Calculated properties

We ran ωB97M-V//r2SCAN+rVV10 on the reaction Al(NH3)* + 3 F* → Al vacancy + AlF3(NH3)(g) at a top Al atom (originally bonded to 6 F) on sixfold-coordinated site on the α-AlF3 (01-12) surface (1.92 nm² supercell) (remark: not checked against measurements; a state may be metastable) and found that its E_des of the etch product is 5.54 eV.
We ran ωB97M-V//r2SCAN+rVV10 on the reaction Zn(THF)* + 2 F* → Zn vacancy + ZnF2(THF)(g) at a top Zn atom (originally bonded to 5 F) on ZnF2 (110) surface (1.65 nm² supercell) (remark: not checked against measurements) and found that its E_des of the etch product is 4.48 eV.
When the reaction La(OH)2* + F* → La vacancy + LaF(OH)2(g) at a top La atom (originally bonded to 9 F) on LaF3(0001) (1.33 nm² cell) is calculated with r2SCAN+rVV10 (remark: not checked against measurements), the E_des of the etch product is 6.52 eV.
When the reaction Sn(acnac)2* + 2 F* → Sn vacancy + SnF2(acnac)2(g) (acnac = 4-iminopent-2-en-2-olate) at a top Sn atom (originally bonded to 5 O and 1 F) on fluorinated rutile SnO2(110) (9.3 F/nm²) (1.29 nm² supercell) is calculated with r2SCAN+rVV10 (remark: not checked against measurements; a state may be metastable; crowded by its periodic images; sensitive to the slab's thickness), the E_des of the etch product is 4.03 eV.
When the reaction Sc(SCH3)2* + F* → Sc vacancy + ScF(SCH3)2(g) at a top Sc atom (originally bonded to 5 F) on (100) ScF3 at the fivefold site (1.62 nm² supercell) is calculated with r2SCAN+rVV10 (remark: not checked against measurements; a state may be metastable; includes a rearrangement of the surface; the vacancy's form may be peculiar to r2SCAN+rVV10), the E_des of the etch product is 5.93 eV.
When the reaction Hf(hfac)2* + 2 F* → Hf vacancy + HfF2(hfac)2(g) at a top Hf atom (originally bonded to 6 F) on HfF4 (-111) surface (1.78 nm² supercell) is calculated with RPBE//r2SCAN+rVV10 (remark: not checked against measurements), the E_des of the etch product is 0.17 eV.
We ran r2SCAN+rVV10 on the reaction Zr(C2H5)2* + 2 F* → Zr vacancy + ZrF2(C2H5)2(g) at a top Zr atom (originally bonded to 6 F; already out on the surface, 6.4 Å from its lattice site) on fluorinated monoclinic ZrO2(-111), with 18.0 F per nm² (in a rebuilt form of the surface, 1.33 nm² cell) (remark: not checked against measurements; the surface has many rebuilt forms, and lower ones may exist; the surface is metastable, as it has a lower form) and found that its E_des of the etch product is 2.54 eV.
When the reaction Cu(PEt3)* + Cl* → Cu vacancy + CuCl(PEt3)(g) at a top Cu atom (originally bonded to 3 Cl) on CuCl(110) (1.60 nm² cell) is calculated with HSE06-D3(BJ)//r2SCAN+rVV10 (remark: not checked against measurements; the whole slab distorted, so it may not be the real surface), the E_des of the etch product is 2.28 eV.